Computed values

1. GaP in P-6m2: PET-OMat-S (machine-learned potential) (remark: doubtful: it includes the strain energy of another functional's geometry) E_form 0.02 eV/atom [lab value: GaP (F-43m): formation enthalpy = -24 kcal/mol, or -0.52 eV/atom (298 K)]
2. PtAg₅ in P3̄m1: GGA-PBEsol DOS within ~0.2 eV of E_F 0.301 states/eV per atom
3. MgLu₂S₄ in Fd3̄m, started as I41/amd: HSE06@PBE calculated minimum direct band gap 2.942 eV
4. Ag2SeBr6 in Fm-3m: PBE+D3(BJ) harmonic mean of the directional hole effective masses 0.962 m_0
5. Ti2NiAl5 in P2, at 8 GPa: LDA volume 13.8 Å³ per atom
6. platinum monogermanide in P2₁3: GGA-PBEsol (remark: doubtful) DOS within ~0.2 eV of E_F 0.333 states/eV per atom
7. platinum(IV) selenide, 2D slab, +1% uniaxial strain in its plane, at right angles to a shortest lattice vector: GGA-PBEsol (remark: doubtful) average electron effective mass 0.28 m_0
8. ordered Sn₀.₅Ge₀.₅O₂ in Cmmm, +5.4% shear strain between [001] and [010]: GW (G₀W₀@PBE) calculated energy gap 2.63 eV